Simulation summary

Ba₂AgO₃ (space group Immm, no. 71), substitutional Sb on the Ag site, 1 of 5 replaced by DFT-r2SCAN => lattice parameter along the a axis 3.784 Å, unit-cell parameter b 4.340 Å, unit cell dimension c 13.52 Å, average distance from the dopant site to its 4 nearest neighbors 2.057 Å, volumetric strain based on volume per atom 1.776 %
güggenite (MgCu₂O₃), substitutional Na on the Mg site, 1 of 8 replaced by DFT-r2SCAN => lattice parameter along the a axis 4.005 Å, unit-cell parameter b 9.364 Å, unit cell dimension c 3.219 Å, average distance from the dopant site to its 6 nearest neighbors 2.285 Å, volumetric strain based on volume per atom 1.011 %
La2CdZnSb2O2 (space group P-4m2) by DFT-PBEsol => lattice parameter along the a axis 4.247 Å, unit cell dimension c 9.522 Å, ρ_calc 7.068 g/cc, ⟨d_NN⟩ 2.604 Å, mean interatomic distance between antimony and its 4 nearest neighbouring atoms 2.806 Å
Ba₂In (space group Pnma, no. 62) by DFT-r2SCAN => lattice parameter along the a axis 8.140 Å, unit-cell parameter b 5.939 Å, unit cell dimension c 10.98 Å, ρ_calc 4.872 g/cc, ⟨d_NN⟩ 3.596 Å, minimum atomic pair distance r_min 3.552 Å